Simulation summary

WC predicts that Mg7CuPb4 (#227) (two widely spaced dopants) has a density of electronic states g(E) within roughly 0.4 eV on either side of the Fermi level of 0.229 states/eV per atom.
GGA-PBEsol predicts that Mg3In2Sn3 (#2) has a density of electronic states g(E) within roughly 0.4 eV on either side of the Fermi level of 0.414 states/eV per atom.
HISS gives CaCuBN (#129) a density of electronic states g(E) within roughly 0.4 eV on either side of the Fermi level of 0.213 states/eV per atom.
rev-vdW-DF2 predicts that Sb(Ir) in LaIrSiN (#129) (1 in every 8 substituted) has a density of electronic states g(E) within roughly 0.4 eV on either side of the Fermi level of 0.315 states/eV per atom.
optB88-vdW gives Se substituting for B (6-fold site) in Ru2B3 (P63/mmc) (1 in 24) a density of electronic states g(E) within roughly 0.4 eV on either side of the Fermi level of 0.323 states/eV per atom.
HSE06+D3(BJ) predicts that Sb substituting for S (site 7 of 7) in Ta2W2S7Se (Cm) (1 in 21) has a density of electronic states g(E) within roughly 0.4 eV on either side of the Fermi level of 0.226 states/eV per atom.
r2SCAN+SOC gives Hg(Zn) (14-fold site) in Cu4Zn8Sn (#12) (1 in every 16 substituted) a density of electronic states g(E) within roughly 0.4 eV on either side of the Fermi level of 0.283 states/eV per atom.
r2SCAN meta-GGA predicts that a neutral Zn vacancy (next to 1 Ga and 2 Zn) in Hf2Zn3Ga (Pmm2) (36-atom cell) has a density of electronic states g(E) within roughly 0.4 eV on either side of the Fermi level of 0.436 states/eV per atom.
r2SCAN+rVV10 gives Ta2MoCo9 (#164) a density of electronic states g(E) within roughly 0.4 eV on either side of the Fermi level of 0.781 states/eV per atom.
TPSS gives Yb3Ag2HgGe3 (Amm2) a density of electronic states g(E) within roughly 0.4 eV on either side of the Fermi level of 0.491 states/eV per atom.
HISS predicts that Cu(Zn) (q = 0) in Ti3CuZn2 (#123) (calculated in a cell of 24 atoms) has a density of electronic states g(E) within roughly 0.4 eV on either side of the Fermi level of 0.735 states/eV per atom.
HSE06 hybrid DFT gives a neutral O interstitial in Ir4Rh5 (I4/mmm) (27-atom cell) a density of electronic states g(E) within roughly 0.4 eV on either side of the Fermi level of 0.921 states/eV per atom.